{"formula": "wurtzite AlN", "case": "substitutional silicon on the nitrogen site (Si_N), net spin moment: 1 μB for charge 0, 0 μB for charge -1", "xc": "DD-r2SCAN", "remark": "such values missed their lab check", "emission width at 0 K (electron capture at charge 0) [eV]": 0.52, "emission width at 0 K (hole capture at charge -1) [eV]": 0.51}
{"formula": "clean Cu(111)", "case": "Hf(NO3)4 adsorbed on a full inhibitor layer of acetylacetone (enol) (bound by Hacac → C5H7O2* + ½ H2; 2.7 per nm²), less one molecule per cell,, supercell area of 1.48 nm²", "xc": "r2SCAN+rVV10", "remark": "not checked against measurements", "molecular adsorption energy (negative if bound) [eV]": -2.08}
{"formula": "gaseous C6H5Cl", "case": "name: chlorobenzene", "xc": "binary-encounter-Bethe (BEB) theory on Hartree-Fock orbitals with an ωB97M-V threshold", "remark": "not checked against measurements", "electron-impact ionization rate coefficient (Maxwellian electrons, kT = 2 eV) [m³/s]": 4.5e-16, "electron-impact ionization rate coefficient (Maxwellian electrons, kT = 3 eV) [m³/s]": 3.3e-15, "electron-impact ionization rate coefficient (Maxwellian electrons, kT = 5 eV) [m³/s]": 2e-14, "electron-impact ionization rate coefficient (Maxwellian electrons, kT = 10 eV) [m³/s]": 1e-13}
{"formula": "Si(100)-(2×1) slab fully H-capped at the dimers, one H per dimer atom", "case": "etch step (*Si)2SiH2 + H(g) → (*Si)SiH3 + *Si• (H• breaking the Si-Si back bond; once the site has reacted with 1 H2), cell area 1.18 nm²", "xc": "r2SCAN+rVV10", "remark": "not checked against measurements", "reaction energy (from the separated reactants to the product) [eV]": -1.06}
{"formula": "O vacancy near the interface of amorphous HfO2 on single-layer WSe2", "case": "2.0 Å deep in amorphous HfO2 from interface 2, site coordinated to 3 Hf, E_F = 0 measured from the VBM of 1L WSe2, molecular O2 reference", "xc": "HSE06+D3(BJ)", "remark": "one site in one model; the defect moves or rebonds away from this site; not checked against measurements", "formation energy (charge 0) [eV]": 4.19}
{"formula": "surface reaction SiIN(C(CH3)(NCH(CH3)2))(CH(CH3)2)(ads) → iPr-amd(ads) + SiI(ads) on the Co/Si termination of CoSi(100)", "case": "iPr-amd: N,N'-diisopropylacetamidinate", "xc": "rev-vdW-DF2", "remark": "this method missed its lab check; no saddle, as the path falls straight to the products", "energy of the proposed path's top above the adsorbed reactant [eV]": 0.08}
{"formula": "TiN", "sg": "Fm-3m", "case": "slip by 1/6[-1-12] on (111)", "xc": "LDA on r2SCAN geometries", "remark": "not checked against measurements", "unstable stacking fault energy (relaxed only along the normal) [mJ/m²]": 1778, "fault energy after the whole slip (relaxed only along the normal) [mJ/m²]": 1096}
{"formula": "orthorhombic (oIII, Pca2_1) Hf0.75Zr0.25O2 with 4.69% of its oxygen sites left vacant without charge compensation", "case": "zero stress, single Hf24Zr8O61 SQS, single domain, axis 1 ∥ long axis, axis 3 ∥ P (fluorite reference)", "xc": "r²SCAN", "remark": "not checked against measurements", "elastic constant C44 [GPa]": 90, "elastic constant C55 [GPa]": 86, "elastic constant C66 [GPa]": 127}
{"formula": "reaction in which H2O2 in water oxidizes the silicon–germanium bond of the SiGe model cluster Si(GeH3)(OH)2-GeH3", "case": "microsolvated by 3 additional H2O, c(etchant) = 1 mol/L, oxidation in multiple steps", "xc": "LC-ωPBE-D3(BJ)/SMD//B3LYP-D4", "remark": "this method missed its lab check; the change with temperature is unreliable; ωB97M-V's barriers for Ge and SiGe are far above those from measured etch rates", "log10 of the Eyring rate per bond in s⁻¹ (80 °C, 1 mol/L of etchant)": -6.9}
{"formula": "the first transition state in the aqueous cleavage of the Si-O bond of Si(CH3)2F-OSiH3 (a cluster model of a low-k organosilicate) by water", "case": "3 further explicit waters, in pure water, associative path; at this point: Si-O forms and 2 H transfers", "xc": "ωB97M-V/SMD//B3LYP-D4", "Si-O Wiberg bond order (bond to the leaving group)": 0.63, "intrinsic atomic orbital charge on the central Si [e]": 1.69, "intrinsic atomic orbital charge on the leaving O [e]": -0.98, "Si-O Wiberg bond order (forming bond)": 0.50}
{"formula": "the reaction CNH2* → CNH* + H* on Al/Ni-terminated NiAl(110)", "xc": "RPBE//rev-vdW-DF2", "activation barrier from the adsorbed reactant [eV]": 1.63}
{"formula": "4H-SiC", "case": "substitutional gold on the carbon site (Au_C), 4H, hexagonal carbon site, +1 charge state, defect density 1e20 cm⁻³, electron-phonon scattering neglected, isotropic average", "xc": "r2SCAN + T-matrix and Boltzmann transport", "remark": "this method missed its lab check on dopants that give free carriers; the defect's scattering is probably a little low", "lattice thermal conductivity at 300 K (with only the defect's force-constant change) [W/(m K)]": 118}
{"formula": "gamma-TiAl", "sg": "P4/mmm", "xc": "r2SCAN + Boltzmann transport", "remark": "this method missed its lab check", "phonon-limited resistivity at 295 K (along a) [μΩ cm]": 13.9, "phonon-limited resistivity at 295 K (along c) [μΩ cm]": 25.6, "phonon-limited resistivity at 295 K (averaged over directions) [μΩ cm]": 16.4}
{"formula": "Ru(0001) slab with an ordered (2×2) overlayer of O adatoms in threefold hcp positions (¼ monolayer)", "case": "C atom (bonded to 2 H and 2 C) of intact adsorbed (2,4-dimethylpentadienyl)(ethylcyclopentadienyl)ruthenium, areal coverage of 0.99 per square nanometer", "xc": "PBEsol ΔSCF on r2SCAN+rVV10 geometries", "remark": "its lab check passed, but had no case like this; the hole is probably overscreened in this small cell", "core-level C 1s binding energy (from the Fermi level, calibrated to one measured line) [eV]": 285.24}
{"formula": "a-Ga2O3", "case": "14 O atoms (those within 4 Å of the defect) at an O vacancy holding one H (charge +1; as H on metal; the missing O was bonded to 3 Ga; nearest metals Ga at 1.7 Å, Ga at 1.9 Å, Ga at 2.1 Å, Ga at 3.3 Å and Ga at 3.4 Å)", "xc": "r²SCAN", "remark": "not checked against measurements; a learned potential made the glass; without the cell's charged background, about 0.2 eV higher per unit of positive charge", "mean initial-state O 1s binding-energy shift (relative to the same atoms without the defect) [eV]": 0.06}
{"formula": "the gas-phase dissociative ionization e⁻ + XeF2 → XeF⁺ + F + 2 e⁻", "xc": "r2SCAN-D4//ωB97X-D3(BJ)", "remark": "not checked against measurements", "thermochemical threshold energy at 0 K [eV]": 13.05}
{"formula": "gaseous GeH3(NHtBu)", "case": "name: (tert-butylamino)germane", "xc": "ωB97M-V//ωB97X-D3(BJ)", "N 2p share of the orbital emptied by vertical ionization [%]": 73, "C 2p share of the orbital emptied by vertical ionization [%]": 11, "H 1s share of the orbital emptied by vertical ionization [%]": 10, "root-mean-square radius of the orbital emptied by vertical ionization [Å]": 1.6}
{"formula": "gaseous AlH(OMe)2", "case": "name: hydridodimethoxoaluminium", "xc": "CCSD(T)//ωB97X-D3(BJ)", "remark": "not checked against measurements; the ion is at best metastable", "adiabatic electron affinity [eV]": 0.02, "anion vertical detachment energy [eV]": 0.99}
{"formula": "the reactant complex of the gas-phase reaction WF6 + Si(OSiH3)3 → WF5 + SiF(OSiH3)3", "case": "doublet; second reactant: a molecular model of an E′ centre, which is a threefold Si with an unpaired electron; surface modeled: silica", "xc": "PBE0-D3(BJ)//ωB97X-D3(BJ)", "remark": "not checked against measurements; strong spin-orbit coupling is left out", "enthalpy at 298 K relative to the separated reactants [kJ/mol]": -14.4}
{"formula": "m-HfO2(-111) chlorinated to 9.2 Cl per nm²", "case": "reaction Hf(PEt3)2* + 4 Cl* → Hf vacancy + HfCl4(PEt3)2(g) at a top Hf atom (originally bonded to 4 O and 3 Cl), cell area 1.31 nm²", "xc": "rev-vdW-DF2//r2SCAN+rVV10", "remark": "not checked against measurements; crowded by its periodic images; includes the strain of a crowded layer; may include a rearrangement of the surface", "desorption energy of the etch product [eV]": 1.82}
{"formula": "NiSrGe2", "sg": "Cmcm", "case": "r2SCAN-relaxed structure, c < a < b", "xc": "PBEsol", "product ρλ of resistivity and mean free path (constant mean free path, along a) [×10⁻¹⁶ Ω m²]": 13.1, "product ρλ of resistivity and mean free path (constant mean free path, along b) [×10⁻¹⁶ Ω m²]": 24.0, "product ρλ of resistivity and mean free path (constant mean free path, along c) [×10⁻¹⁶ Ω m²]": 9.41, "product ρλ of resistivity and mean free path (constant mean free path, from the conductivity's mean over directions) [×10⁻¹⁶ Ω m²]": 13.4}
{"formula": "α-cristobalite SiO2(101) with 4.9 single silanols per nm²", "case": "etch step (*O)SiF3 + CH3F(g) → *OCH3 + SiF4(g) (CH3F breaking the last Si-O back bond; once the site has reacted with 2 HF), 1.63 nm² cell", "xc": "HSE06-D3(BJ)//r2SCAN+rVV10 with a ωB97M-V cluster correction", "remark": "not checked against measurements", "adsorption energy before reaction (negative if bound) [eV]": -0.35, "reaction energy (from the separated reactants to the separated products) [eV]": -0.13, "reaction energy (from the separated reactants to the adsorbed products, before desorption) [eV]": -0.21, "desorption energy of the gaseous product [eV]": 0.08}
{"formula": "reaction C2* → 2 C* on Si-terminated hexagonal MoSi2(10-11)", "xc": "optB88-vdW//rev-vdW-DF2", "remark": "the same calculation in rev-vdW-DF2 missed its lab check; the surface itself rearranges; a lower path, on which other bonds change too, may exist", "activation barrier from the adsorbed reactant [eV]": 2.16}
{"formula": "polar Pca2₁ Hf0.5Zr0.5O2 with cation-site Al and anion-site F fractions of 12.5% and 6.25% respectively", "case": "zero pressure, one Hf14Zr14Al4O60F4 SQS", "xc": "r²SCAN", "remark": "not checked against measurements; a more distorted form of the stress-free polar phase is lower", "lattice constant a [Å]": 5.295, "lattice constant b [Å]": 4.999, "lattice constant c [Å]": 5.070}
{"formula": "reaction W(N(CH3)2)2* → W(CH3NCH2)(N(CH3)2)* + H* on W(110)", "xc": "rev-vdW-DF2", "remark": "this method missed its lab check", "activation barrier from the adsorbed reactant [eV]": 0.94}
{"formula": "HfO2 in the tetragonal P42/nmc structure with Y replacing 6.25% of the cations and F replacing 3.12% of the anions", "case": "zero pressure, one Hf30Y2O62F2 SQS", "xc": "r2SCAN+rVV10", "remark": "the tetragonal cell is distorted, and is tetragonal only on average; the cell is held, and may deform if free; the atoms moved further after the cell was relaxed, which leaves some stress", "mean Born effective charge of Y [e]": 3.97, "mean Born effective charge of Hf [e]": 5.21, "mean Born effective charge of O [e]": -2.60, "mean Born effective charge of F [e]": -1.56}
{"formula": "Al3Ru2", "sg": "I4/mmm", "case": "randomly placed Ru atoms on Al sites, 3.0 defects per 100 lattice sites, i.e. 5% of the Al sublattice", "xc": "PBEsol", "remark": "run without spin, though such a defect may be magnetic", "density of states at the Fermi level [states/(eV atom)]": 0.41}
{"formula": "gaseous Cd(OH)⁻", "case": "singlet, anion of: hydroxocadmium", "xc": "ωB97X-D3(BJ)", "Hirshfeld charge on the Cd atom [e]": -0.41, "Hirshfeld charge on the hydroxo ligand [e]": -0.59}
{"formula": "gas-phase dissociative ionization e⁻ + ZrMe4 → ZrMe3 + CH3⁺ + 2 e⁻", "xc": "r2SCAN-D4//ωB97X-D3(BJ)", "remark": "not checked against measurements", "thermochemical threshold energy at 0 K [eV]": 13.14}
{"formula": "the gas-phase dissociative electron attachment e⁻ + TeHBr → TeBr⁻ + H", "xc": "r2SCAN-D4//ωB97X-D3(BJ)", "remark": "not checked against measurements", "thermochemical threshold energy at 0 K [eV]": 0.23}
{"formula": "gas-phase dissociation Ti(OMe)3⁺ → Ti(OMe)2⁺ + OCH3", "xc": "ωB97M-V//ωB97X-D3(BJ)", "remark": "not checked against measurements", "dissociation energy at 0 K [eV]": 4.12}
{"formula": "supported Pt_5 cluster on hydroxylated α-Al2O3(0001) at a bridging-OH density of 15.3 nm⁻²", "case": "lowest-energy structure found, unreacted with the surface", "xc": "rev-vdW-DF2", "remark": "the same calculation in r2SCAN+rVV10 missed its lab check; the program warned about an electronic state", "binding energy per atom against free atoms (positive if bound) [eV]": 3.71}